Calculated properties

compound & symmetry & case & theory & remark & result \\
\hline
hexagonal Al₃Sc₂Ta₂ & P6/mmm & +0.5% biaxial strain in the (0001) plane & r²SCAN & - & electronic DOS in a window of about ±0.2 eV centered on the Fermi energy 0.538 states/eV per atom \\
rhombohedral ordered Ta₀.₂₅Nb₀.₇₅N & R-3m & at 4.5 GPa & PBEsol & - & electronic DOS in a window of about ±0.2 eV centered on the Fermi energy 0.432 states/eV per atom \\
trigonal ReSe₄Sn & P-3m1 & at 1.5 GPa & rev-vdW-DF2 & - & electronic DOS in a window of about ±0.2 eV centered on the Fermi energy 0.460 states/eV per atom; DOS spin polarization near EF 52.12 %; largest local magnetic moment (spin contribution) 0.865 μ_B \\
monoclinic ordered Ta₀.₅Nb₁.₅Se₃ & Pm & - & PW91+SOC & - & electronic DOS in a window of about ±0.2 eV centered on the Fermi energy 0.423 states/eV per atom \\
hexagonal niobium monocarbide (NbC) & P6₃/mmc & - & MS2 & - & electronic DOS in a window of about ±0.2 eV centered on the Fermi energy 0.479 states/eV per atom \\
MgSiP2 & R-3m & - & PBEsol & - & electronic DOS in a window of about ±0.2 eV centered on the Fermi energy 0.371 states/eV per atom; average electron speed at the Fermi level 5.819 10⁵ m/s \\
Hf2Nb2Si3Ge & Pm & - & PBEsol & - & electronic DOS in a window of about ±0.2 eV centered on the Fermi energy 0.500 states/eV per atom \\
tetragonal ordered CdHf₀.₅Zr₀.₅O₃ & P4/mmm & - & r²SCAN & doubtful & electronic DOS in a window of about ±0.2 eV centered on the Fermi energy 0.029 states/eV per atom \\
rhombohedral CaCeFe₂O₆ & R32 & at 2 GPa & PBEsol & - & electronic DOS in a window of about ±0.2 eV centered on the Fermi energy 0.836 states/eV per atom; DOS spin polarization near EF -67.90 %; largest local magnetic moment (spin contribution) 2.471 μ_B \\
trigonal NbPt₂S₂Te₄ & P3m1 & - & PBEsol & - & electronic DOS in a window of about ±0.2 eV centered on the Fermi energy 0.567 states/eV per atom \\
orthorhombic NiPdSi₂ & Pmn2₁ & +1% uniaxial strain along [001] & PBE & doubtful & electronic DOS in a window of about ±0.2 eV centered on the Fermi energy 0.250 states/eV per atom \\
hexagonal In₂Tl & P6/mmm & - & PBE & - & electronic DOS in a window of about ±0.2 eV centered on the Fermi energy 0.499 states/eV per atom; average electron speed at the Fermi level 10.02 10⁵ m/s \\
monoclinic MoSi₆W₂ & C2/m & -4.5% biaxial strain in the (001) plane & SCAN & - & electronic DOS in a window of about ±0.2 eV centered on the Fermi energy 0.095 states/eV per atom \\
MoRu4 & P-6m2 & -1% biaxial strain in the (0001) plane & PBEsol & - & electronic DOS in a window of about ±0.2 eV centered on the Fermi energy 0.933 states/eV per atom; E(ε) − E(0) 6.054 meV/atom; mean in-plane stress (negative in compression) -6.926 GPa \\
A15 Cr₃Pt & Pm-3n & started as P42/mmc & revTPSS & - & electronic DOS in a window of about ±0.2 eV centered on the Fermi energy 1.459 states/eV per atom; energy relative to the P63/mmc phase -9.23 meV/atom \\
tetragonal antimony(V) oxide (Sb₂O₅) & I4/mmm & on the lattice of Ta2O5 & PBE & - & electronic DOS in a window of about ±0.2 eV centered on the Fermi energy 0.191 states/eV per atom \\